PBEsol gives AgAuCd₄Ga₂O₈ (C2, monoclinic) a formation energy per atom of -1.02 eV atom⁻¹.
rev-vdW-DF2 predicts that In₆TeS₃Se₂ (Cm, monoclinic) has a formation energy per atom of -0.50 eV atom⁻¹.